* ZnBeS2 in Cm, (11-20)-oriented surface, t_film = 5.4 Å: DFT-PBEsol surface formation energy 0.6 J m-2
* InCo2Nb2 in P4/mbm, (101)-oriented surface, t_film = 5.6 Å: HISS (remark: doubtful: it includes the strain energy of another functional's geometry) surface formation energy 2.2 J m-2
* NiMo4Ta5 in P4/mmm, (110)-oriented surface, t_film = 6.8 Å: SevenNet-0 (machine-learned potential) surface formation energy 2.6 J m-2
* Mn2MoB4 in Immm, (100)-oriented surface, t_film = 6.0 Å: hybrid DFT (HSE06) (remark: doubtful: it includes the strain energy of another functional's geometry) surface formation energy 2.9 J m-2
* Rb2PoCl6 in I4/m, (101)-oriented surface, t_film = 11.9 Å: BEEF-vdW (remark: doubtful: it includes the strain energy of another functional's geometry) surface formation energy 0.1 J m-2
* SrCrF6 in R-3m, (11-20) surface, 10.7 Å film: vdW-DF2 (remark: doubtful: it includes the strain energy of another functional's geometry) surface formation energy 0.3 J m-2
* La2SrP in R3m, (11-20)-oriented surface, t_film = 6.1 Å: HISS (remark: doubtful: it includes the strain energy of another functional's geometry) surface formation energy 0.7 J m-2
* ordered Hg0.5Zn0.5S in Pmc2_1, (010)-oriented surface, t_film = 20.7 Å: PBEsol+U (remark: doubtful: it includes the strain energy of another functional's geometry) surface formation energy 0.3 J m-2
* NbLaSi3 in P6_3/mmc, (11-20)-oriented surface, t_film = 12.4 Å: hybrid DFT (HSE06) (remark: doubtful: it includes the strain energy of another functional's geometry) surface formation energy 1.7 J m-2
* CuGe2P3 in Cc, (010) surface, 5.7 Å film: DFT (r2SCAN) surface formation energy 0.9 J m-2
* Cu4AgCo in P4mm, (110)-oriented surface, t_film = 3.7 Å: PET-OMat-S (machine-learned potential) surface formation energy 1.4 J m-2
* Ni2Co3Fe2 in R3m, (11-20)-oriented surface, t_film = 6.2 Å: PET-OMat-S (machine-learned potential) surface formation energy 2.4 J m-2
* RhAgCs2F6 in Fm-3m, (110)-oriented surface, t_film = 6.2 Å: hybrid DFT (HSE06) surface formation energy 0.3 J m-2
* Ti4NiGe3 in I4/mcm, (101) surface, 11.0 Å film: DFT-PBEsol surface formation energy 1.9 J m-2
* In2Au in Fm-3m, (311)-oriented surface, t_film = 11.8 Å: DFT-PBEsol surface formation energy 0.9 J m-2
* Zr6C5 in C2/m, (110)-oriented surface, t_film = 9.5 Å: DFT (LDA) (remark: doubtful: it includes the strain energy of another functional's geometry) surface formation energy 2.8 J m-2
* In4P3As in R3m, (11-20) surface, 10.5 Å film: BEEF-vdW (remark: doubtful: it includes the strain energy of another functional's geometry) surface formation energy 0.6 J m-2
* CsSrBr3 in R3c, (11-20) surface, 8.4 Å film: MACE-MPA-0 (machine-learned potential) (remark: doubtful) surface formation energy 0.2 J m-2
* InIrO4 in P2/c, (001)-oriented surface, t_film = 10.6 Å: LDA (VWN) (remark: doubtful: it includes the strain energy of another functional's geometry) surface formation energy 1.6 J m-2
* Rh2RuZr3 in P-3m1, (10-10)-oriented surface, t_film = 4.0 Å: rMS-RPBEl (remark: doubtful: it includes the strain energy of another functional's geometry) surface formation energy 1.9 J m-2
* GaCoRuGe in F-43m, (110)-oriented surface, t_film = 6.2 Å: DFT (r2SCAN) surface formation energy 1.3 J m-2
* Mo2NbTi in Fm-3m, (110)-oriented surface, t_film = 8.9 Å: MS-PBEl (remark: doubtful: it includes the strain energy of another functional's geometry) surface formation energy 2.4 J m-2
* hcp Ru in P6_3/mmc, (10-11)-oriented surface, t_film = 4.1 Å: PET-OMat-S (machine-learned potential) surface formation energy 2.8 J m-2
* Sc6GeS5 in C2/m, (010) surface, 11.0 Å film: hybrid DFT (HSE06) (remark: doubtful: it includes the strain energy of another functional's geometry) surface formation energy 1.0 J m-2
* Cu2SiSe4 in I-42m, (101) surface, 9.5 Å film: WC (remark: doubtful: it includes the strain energy of another functional's geometry) surface formation energy 0.4 J m-2
* Ga7Al3 in C2/m, (100) surface, 14.8 Å film: HSE12s (remark: doubtful: it includes the strain energy of another functional's geometry) surface formation energy 0.7 J m-2
* LiN3 in R-3m, (11-20) surface, 6.5 Å film: MACE-MPA-0 (machine-learned potential) surface formation energy 0.3 J m-2
* In2Sc6O in Fm-3m, (111)-oriented surface, t_film = 15.4 Å: DFT (r2SCAN) surface formation energy 1.3 J m-2
* Sc2N in R-3m, (11-20) surface, 6.4 Å film: hybrid DFT (HSE06) (remark: doubtful: it includes the strain energy of another functional's geometry) surface formation energy 1.7 J m-2
* Al2Ga2InP5 in I-4m2, (100)-oriented surface, t_film = 5.9 Å: r²SCAN+D3(BJ) (remark: doubtful: it includes the strain energy of another functional's geometry) surface formation energy 1.1 J m-2
* Zn4Cu2Y3 in C2/m, (001)-oriented surface, t_film = 7.6 Å: HSE12s (remark: doubtful: it includes the strain energy of another functional's geometry) surface formation energy 1.1 J m-2
* Zn3AuSr in I4mm, (100)-oriented surface, t_film = 4.3 Å: r²SCAN+SOC surface formation energy 0.9 J m-2